Ac2O2S [P-3m1], (01-11) surface; r2SCAN meta-GGA; ionization energy 4.79 eV
GaAlSi2As2 [No. 156], (11-20) facet; r2SCAN+rVV10; ionization energy 4.97 eV
CsGaSCl2 [No. 62], (001) facet; r2SCAN meta-GGA; ionization energy 6.13 eV
Tl2ZnSiTe4 [I-42m], (110) surface; r2SCAN+rVV10; ionization energy 4.56 eV
Gd2O3 [No. 167], (01-12) facet; r2SCAN meta-GGA; ionization energy 4.44 eV
NbP4O12 [No. 60], (110) facet; r2SCAN meta-GGA; ionization energy 7.98 eV
BaRh2SnO6 [Cmcm], (001) surface; r2SCAN meta-GGA; ionization energy 1.89 eV
Nd2O2(SO4) [No. 15], (310) facet; r2SCAN+rVV10 (remark: 4f levels left out); ionization energy 6.51 eV
GeSi2O6 [No. 15], (101) facet; r2SCAN meta-GGA; ionization energy 8.38 eV
SrCaHgSn [No. 129], (101) facet; r2SCAN meta-GGA; ionization energy 2.97 eV
PtSbAs [No. 198], (100) facet; r2SCAN meta-GGA; ionization energy 4.97 eV
Cs4GaAlBi4 [Pnma], (011) surface; r2SCAN meta-GGA; ionization energy 2.82 eV